With ωB97M-V//r2SCAN+rVV10 with a CCSD(T) cluster correction, we obtain for the reaction H(g) + CH3* → CH2* + H2(g) (abstraction by a radical) at a surface C atom on 4H-SiC (000$\bar{1}$) surface with the remaining sites H-covered (neighbouring C atom carrying H, lateral cell area 0.98 nm²) (remark: not checked against measurements) a pre-reaction adsorption energy, negative when bound of 0.01 eV, a reaction energy from separated reactants to separated products of -0.28 eV, a reaction energy from separated reactants to adsorbed products, before desorption of -0.34 eV and an E$_{des}$ (product) of 0.06 eV. With PBEsol (partly with r2SCAN force constants) + T-matrix and Boltzmann transport, we obtain for Cu on B's site in cubic BAs in F-43m (charge -2, no free-carrier scattering, 1e20 defects/cm³) (remark: the same calculation in r2SCAN missed its lab check on dopants that give free carriers) an average phonon-defect scattering rate at 1.5 THz of 0.49 ns⁻¹, an average phonon-defect scattering rate at 2 THz of 2.3 ns⁻¹, an average phonon-defect scattering rate at 3 THz of 120 ns⁻¹, an average phonon-defect scattering rate at 4 THz of 90 ns⁻¹, an average phonon-defect scattering rate at 6 THz of 57 ns⁻¹ and an average phonon-defect scattering rate at 8 THz of 38 ns⁻¹. Calculations on Hf5CuPb3 in P63/mcm (r2SCAN structure) with r2SCAN + Boltzmann transport with a constant mean free path (remark: this method missed its lab check; a component's sign depends on the scattering that is assumed; may not be converged; the bands' parts of the mean Hall coefficient nearly cancel, so unequal scattering could change even its sign; so anisotropic that a polycrystal's value can lie far from the mean) yield a weak-field ordinary Hall coefficient at 295 K with the magnetic field along the a axis of -1.24 ×10⁻¹⁰ m³/C, a low-field ordinary Hall coeff. (295 K, B ∥ c, n-type negative) of 0.969 ×10⁻¹⁰ m³/C and a 295 K ordinary Hall coeff. (low field, avg. over directions, − for electrons, + for holes) of -0.506 ×10⁻¹⁰ m³/C. Calculations on the reaction OH* + toluidine → C7H8N* + H2O (toluidine = p-toluidine) on model SiOCH: methylated a-SiO$_2$, 2.8 Si-CH$_3$ nm⁻², 1.4 OH nm⁻² (1.45 nm² surface unit cell, gas-phase pressure of 10 Pa) with transition-state theory on ωB97M-V//r2SCAN+rVV10 (remark: r2SCAN+rVV10 missed its lab check on sticking probabilities; one patch of a glass that a learned potential made; the slab may have a lower form) yield an Arrhenius activation energy of the reaction from the adsorbed state at 250 °C of 1.90 eV, a log10 of the rate constant from the adsorbed state in s⁻¹ at 250 °C of -6.3, a base-10 logarithm of the reverse rate coefficient in s⁻¹ at 250 °C of 0.0 and a log10 of the reaction probability at 250 °C of -15.1. With detailed balance with unit sticking on RPBE//rev-vdW-DF2, we obtain for surface-bound CH$_3$ on aluminum-terminated Al$_3$Ta(110) (remark: the same calculation in rev-vdW-DF2 missed its lab check on binding energies) a lg(k$_{des}$/s⁻¹) at T = 200 °C of -2.7, a lg(k$_{des}$/s⁻¹) at T = 300 °C of 0.4 and a lg(k$_{des}$/s⁻¹) at T = 400 °C of 2.6. With ωB97X-D3(BJ), we obtain for gaseous W(iPr)Cl5 (name: pentachloro(isopropyl)tungsten) a central atom–ligand distance d(W–C) of 2.165 angstrom, a minimum center–ligand bond length r(W–Cl) of 2.264 angstrom, a max. central atom-ligand distance d(W-Cl) of 2.345 angstrom, a smallest C–W–Cl bond angle of 77 °, a maximum C-W-Cl angle of 153 ° and a smallest chlorine–tungsten–chlorine angle of 79 °. Calculations on the surface reaction SiH$_3$OH_ads → SiH$_3$_ads + OH_ads over W(110) with RPBE//rev-vdW-DF2 (remark: it probably has a faster way to split) yield an activation energy from the adsorbed reactant of 0.65 eV and a TS energy vs. gas-phase reactant of -1.54 eV. With RPBE, we obtain for the Mo vacancy on Al-terminated C2/m Al8Mo3(100) (ideal cut, lowest-energy termination, cell with β = 101°) (remark: the same calculation in r2SCAN missed its lab check on pure metals' adatoms; a lower path may exist; uses lower magnetic states in which it wasn't relaxed) a diffusion barrier E$_m$ along [0$\bar{1}$0] of 2.16 eV and a total activation energy of diffusion (E$_{form}$ + E$_{mig}$) in the [0$\bar{1}$0] direction, stoichiometric crystal at 300 °C of 2.65 eV. With RPBE, we obtain for a germanium dangling bond with two Si back-bonds and one Ge back-bond near the SiO$_2$/Si$_{0.5}$Ge$_{0.5}$(001) interface, Si$_{0.5}$Ge$_{0.5}$ relaxed (0.9 Å into the Si0.5Ge0.5 from interface 1, total charge 0, reaction: Ge• + HF → Ge-F + H) (remark: one path at one site in one model; the released atom ends up bonded, not free; not checked against measurements) an initial-state energy relative to the isolated neutral dangling bond and gas-phase HF of 0.17 eV, a ΔE$_{TS}$ vs. DB⁰ + HF(g) of 1.32 eV and a reaction energy ΔE$_r$ with non-interacting reactants and non-interacting products of 1.30 eV. With r2SCAN+rVV10, we obtain for monoclinic (P21/c) Hf0.5Zr0.5O2 with Mg on 6.25% of the cation sites and compensating vacancies on 3.12% of the O sites (clamped to the polar phase's (001) plane at 0% biaxial strain, in its own lowest orientation, one quasi-random Hf15Zr15Mg2O62 cell) a volume per cation site of 34.37 Å3 and a half the trace of the in-plane stress tensor (tensile positive) of -0.7 GPa. Calculations on interstitially incorporated La in amorphous ZrO$_2$ (E$_F$ at midgap) with DD-PBE0 on r2SCAN geometries (remark: not checked against measurements; a learned potential made the glass; this method may prefer other sites) yield a preferred charge state of 3 e. Calculations on a Cl atom (bonded to Hf, and to 2 Mo of the surface) of intact adsorbed HfCl4 on clean Mo(110) (surface coverage 0.89 nm⁻²) with RPBE ΔSCF on r2SCAN+rVV10 geometries (remark: its lab check passed, but had no case like this) yield a binding energy of the Cl 2p3/2 photoemission line (zero at the Fermi level, calibrated using one measured line) of 199.54 eV. Calculations on a pair made of a substitutional nitrogen impurity at the oxygen site and a substitutional nitrogen impurity at the oxygen site (N$_{\mathrm{O}}$–N$_{\mathrm{O}}$) in m-HfO$_2$ (charge +3, spin 1/2, on the O site with 3 Hf at a mean 2.08 Å and the O site with 3 Hf at a mean 2.08 Å, about C1 symmetry, nucleus: O with 4 Hf at 2.14 to 2.26 Å, 2.98 Å from the atom with the most spin) with HSE06 yield a ¹⁷O A-tensor eigenvalue of smallest magnitude of -0.67 MHz, an intermediate-magnitude principal value of the ¹⁷O hyperfine tensor of -0.70 MHz, a largest-magnitude principal value of the ¹⁷O hyperfine tensor of -7.09 MHz and a core spin-polarisation contribution to A$_{iso}$(¹⁷O) of 1.59 MHz. With r2SCAN ΔSCF, we obtain for a Zn atom (neighbours O at 1.90, 1.98, 1.99 and 2.16 Å; nearest metal Ga at 2.83 Å) in reduced-density amorphous InGaZnO$_4$ (ρ = 4.75 g cm⁻³) (quenched structure 1, no defects) (remark: not checked against measurements; a learned potential made the glass) a Zn 2p BE shift vs. mean Zn BE of the defect-free film of -0.17 eV. With LDA, we obtain for tetragonal (P42/nmc) HfO2 with Mg on 3.12% of the cation sites and compensating vacancies on 1.56% of the O sites (clamped to the polar phase's (111) plane at +1% biaxial strain, in its own lowest orientation, one quasi-random Hf31MgO63 cell) (remark: not checked against measurements; the tetragonal cell is distorted, and is tetragonal only on average) a short lattice constant of the pseudocubic cell of 5.008 angstrom, an intermediate axis length of the pseudocubic unit cell of 5.044 angstrom and a longest pseudocubic lattice constant of 5.114 angstrom. With rev-vdW-DF2, we obtain for the Si_Ru defect 4.2 Å beneath the Al/Ru-terminated (110) surface of RuAl a perpendicular height of silicon measured from the outermost atoms of the clean surface of -4.03 angstrom, a displacement Δr of Si from its nominal lattice site of 0.19 angstrom, a distance from the silicon atom to its nearest aluminum neighbor of 2.63 angstrom, a distance from the silicon atom to its nearest ruthenium neighbor of 2.68 angstrom, a net charge on silicon (Bader partitioning) of -0.71 e and a maximum displacement of the host atoms of 0.20 angstrom.